First-principles data

Sn diffusing by the vacancy mechanism in trigonal divanadium nitride [P-31m, #162] (on the V sublattice, in a pair with one V vacancy) was studied in RPBE on r2SCAN geometries (remark: not checked against measurements; activation energies built on it missed their lab check), where its migration barrier (along [001]) equals 3.47 eV, its upper bound on the migration barrier (in all three dimensions) equals 3.47 eV and its top of the highest hop in which the guest moves (above the lowest guest-vacancy pair) equals 3.41 eV.

Co diffusing by the vacancy mechanism in cubic Ir-Al compound IrAl [Pm-3m, #221] (substitutional on the Al site, paired with V_Al) was studied in PBEsol on r2SCAN geometries (remark: not checked against measurements; activation energies built on it missed their lab check), where its migration barrier (in all three dimensions) equals 2.87 eV and its top of the highest hop in which the guest moves (above the lowest guest-vacancy pair) equals 2.87 eV.

Sn_i migration in orthorhombic rhodium silicide [Pnma, #62] (c > a > b) was studied in PBEsol on r2SCAN geometries (remark: not checked against measurements), where its migration barrier (along [010]) equals 2.43 eV, its migration barrier (within the (100) plane) equals 2.52 eV, its migration barrier (in all three dimensions) equals 2.60 eV and its solution energy at the highest saddle (against bulk Sn) equals 5.97 eV.

Re migration by the vacancy mechanism in NbN [P-6m2] (on Nb's site, paired with a vacancy of Nb) was studied in r2SCAN (remark: not checked against measurements; activation energies built on it missed their lab check), where its migration barrier (along [001]) equals 3.17 eV, its upper bound on the migration barrier (in all three dimensions) equals 3.42 eV and its top of the highest hop in which the guest moves (above the lowest guest-vacancy pair) equals 1.63 eV.